DFT results

r2SCAN ΔSCF on r2SCAN+rVV10 geometries predicts that a Cl atom (bonded to B, and to W of the surface; one of 3 alike) of intact adsorbed BCl3 on clean W(110) (adsorbate coverage of 0.88 per nm²) (remark: not checked against measurements; at best metastable, as a reacted form is lower) has a Cl 2p3/2 CLS vs. B-bonded Cl in gas-phase BCl3 (WF of the adsorbate-free surface added) of -2.26 eV, an initial-state part of BE(Cl 2p3/2) + Φ(adsorbate-free surface) − BE(2p3/2 of B-bonded Cl in BCl3 gas) of 0.80 eV and a final-state contribution to the Cl 2p3/2 core-level shift relative to Cl bonded to B in gas-phase BCl3, with the work function of the adsorbate-free surface added of -3.06 eV.
RPBE ΔSCF on r2SCAN+rVV10 geometries gives a Cl atom (bonded to Ti) of intact adsorbed TiCl4 on bare Ir(111) (coverage 0.98 per nm²) (remark: not checked against measurements) a Cl 2p3/2 CLS vs. Ti-bonded Cl in gas-phase TiCl4 (WF of the adsorbate-free surface added) of -2.74 eV.
HSE06 ΔSCF on r2SCAN+rVV10 geometries gives a Cl atom (bonded to Mo; accepting 2 H bonds from O; one of 4 alike) of intact adsorbed MoOCl4 on amorphous Al2O3 surface with OH at an areal density of 7.2 nm⁻² (adsorbate coverage of 0.90 per nm²) (remark: not checked against measurements; one small patch, and a learned potential made the glass; the surface is metastable, as it has a lower form; less sure, as electrons probably drifted into a level that the hole pulls down) a Cl 2p3/2 core-level shift (CLS) from the line of Cl bound to Mo in gas-phase MoOCl4 of -1.58 eV.
r2SCAN ΔSCF on r2SCAN+rVV10 geometries predicts that a Cl atom (bonded to Si) of intact adsorbed Si(nPr)Cl3 on clean Mo(110) (adsorbate coverage of 0.89 per nm²) (remark: not checked against measurements; at best metastable, as a reacted form is lower; the hole is probably overscreened in this small cell; a charge-transfer final state, so the main line may lie higher) has a core-level Cl 2p3/2 binding-energy shift (relative to Cl bonded to Si in gaseous Si(nPr)Cl3, after adding the adsorbate-free surface's work function) of -0.66 eV and a final-state (screening) part of the Cl 2p3/2 shift (relative to Cl bonded to Si in gaseous Si(nPr)Cl3, after adding the adsorbate-free surface's work function) of -1.82 eV.
HSE06 ΔSCF on r2SCAN+rVV10 geometries predicts that a Cl atom (in Cl3GaHHfO2; bonded to Hf; one of 3 alike) of the adsorbed product of the step Ga-O-H* + HfCl4 → Ga-O-HfCl3* + HCl (earlier: GaMe3 binds at O-H and loses Me as CH4, then H2O replaces the grafted group's Me with OH, releasing CH4 (twice)) on OH-terminated α-cristobalite SiO2(101) bearing 4.9 single Si–OH groups per square nanometer (adsorbate coverage of 0.61 per nm²) (remark: not checked against measurements; the product may have lower forms) has a Cl 2p3/2 core-level shift (CLS) from the line of Cl bound to Hf in gas-phase HfCl4 of -1.80 eV.
r2SCAN ΔSCF on r2SCAN+rVV10 geometries gives a Cl atom (bonded to Hf of the surface) of the adsorbed product of the step HfCl4 → HfCl3* + Cl* on clean monoclinic HfO2(-111) slab (adsorbate coverage of 0.76 per nm²) (remark: not checked against measurements; the product may have lower forms) a Cl 2p3/2 core-level shift (CLS) from the line of Cl bound to Hf in gas-phase HfCl4 of -3.54 eV, an initial-state Cl 2p3/2 chemical shift referenced to Hf-bonded Cl in the free HfCl4 molecule of -2.31 eV and a Cl 2p3/2 final-state shift (screening part only) vs. Hf-bonded Cl in HfCl4(g) of -1.23 eV.
r2SCAN ΔSCF on r2SCAN+rVV10 geometries gives a Cl atom (in CH3AlCl; bonded to Al) of reacted AlMe2Cl (split into CH3AlCl2 (with Cl from the slab, with no bond to the surface) and CH3 (on Si)) on Cl–Si(100)(2×1) with one Si–Cl bond per dimer atom (adsorbate coverage of 0.85 per nm²) (remark: not checked against measurements; other products may be lower) a core-level Cl 2p3/2 binding-energy shift (relative to Cl bonded to Al in gaseous AlMe2Cl) of -0.64 eV, an initial-state part of the Cl 2p3/2 shift (relative to Cl bonded to Al in gaseous AlMe2Cl) of 0.46 eV and a final-state (screening) part of the Cl 2p3/2 shift (relative to Cl bonded to Al in gaseous AlMe2Cl) of -1.10 eV.
r2SCAN ΔSCF on r2SCAN+rVV10 geometries gives a Cl atom (bonded to Si, and to Ti of the surface; one of 2 alike) of intact adsorbed SiCl4 on clean (001) face of TiSi2 in the C54 structure (adsorbate coverage of 0.64 per nm²) (remark: not checked against measurements; the thin slab distorts; the surface is metastable, as it has a lower form; at best metastable, as a reacted form is lower) a Cl 2p3/2 CLS vs. Si-bonded Cl in gas-phase SiCl4 (WF of the adsorbate-free surface added) of -1.87 eV, an initial-state part of BE(Cl 2p3/2) + Φ(adsorbate-free surface) − BE(2p3/2 of Si-bonded Cl in SiCl4 gas) of 0.99 eV and a final-state contribution to the Cl 2p3/2 core-level shift relative to Cl bonded to Si in gas-phase SiCl4, with the work function of the adsorbate-free surface added of -2.86 eV.
RPBE ΔSCF on r2SCAN+rVV10 geometries predicts that a Cl atom (in Cl2MoO; bonded to Mo) of the adsorbed product of the step MoO2Cl2 → MoOCl2* + O* on clean Ru(0001) (adsorbate coverage of 0.99 per nm²) (remark: not checked against measurements; the product may have lower forms) has a Cl 2p3/2 CLS vs. Mo-bonded Cl in gas-phase MoO2Cl2 (WF of the adsorbate-free surface added) of -3.44 eV.
r2SCAN ΔSCF on r2SCAN+rVV10 geometries gives a Cl atom (in Cl2HSi; bonded to Si) of reacted SiHCl3 (split into Cl2HSi (on Ni and Si) and Cl (on Si)) on pristine NiSi(010) in the Pnma setting with b as the smallest lattice parameter (adsorbate coverage of 0.89 per nm²) (remark: not checked against measurements; the thin slab distorts; the surface is metastable, as it has a lower form; other products may be lower) a Cl 2p3/2 CLS vs. Si-bonded Cl in gas-phase SiHCl3 (WF of the adsorbate-free surface added) of -2.36 eV, an initial-state part of BE(Cl 2p3/2) + Φ(adsorbate-free surface) − BE(2p3/2 of Si-bonded Cl in SiHCl3 gas) of -0.07 eV and a final-state contribution to the Cl 2p3/2 core-level shift relative to Cl bonded to Si in gas-phase SiHCl3, with the work function of the adsorbate-free surface added of -2.29 eV.
RPBE ΔSCF on r2SCAN+rVV10 geometries predicts that a Cl atom (bonded to Zr, and to Rh of the surface; one of 4 alike) of intact adsorbed ZrCl4 on clean Rh(111) (adsorbate coverage of 1.01 per nm²) (remark: not checked against measurements) has a Cl 2p3/2 CLS vs. Zr-bonded Cl in gas-phase ZrCl4 (WF of the adsorbate-free surface added) of -2.57 eV.
r2SCAN ΔSCF on r2SCAN+rVV10 geometries gives a Cl atom (in Cl4W; bonded to W, and to 2 Ru of the surface) of reacted WCl6 (split into Cl4W (on Al and Ru) and 2 × Cl (on Al and Ru)) on RuAl(110) (clean surface) (adsorbate coverage of 1.00 per nm²) (remark: not checked against measurements; other products may be lower) a Cl 2p3/2 CLS vs. W-bonded Cl in gas-phase WCl6 (WF of the adsorbate-free surface added) of -2.37 eV, an initial-state part of BE(Cl 2p3/2) + Φ(adsorbate-free surface) − BE(2p3/2 of W-bonded Cl in WCl6 gas) of -0.13 eV and a final-state contribution to the Cl 2p3/2 core-level shift relative to Cl bonded to W in gas-phase WCl6, with the work function of the adsorbate-free surface added of -2.24 eV.
r2SCAN ΔSCF on r2SCAN+rVV10 geometries predicts that a Cl atom (bonded to Si) of intact adsorbed SiCl4 on clean (0001) surface of β-Si3N4 (adsorbate coverage of 0.67 per nm²) (remark: not checked against measurements; the surface is metastable, as it has a lower form; at best metastable, as a reacted form is lower; less sure, as electrons probably drifted into a level that the hole pulls down) has a Cl 2p3/2 core-level shift (CLS) from the line of Cl bound to Si in gas-phase SiCl4 of -0.87 eV and a Cl 2p3/2 final-state shift (screening part only) vs. Si-bonded Cl in SiCl4(g) of -1.50 eV.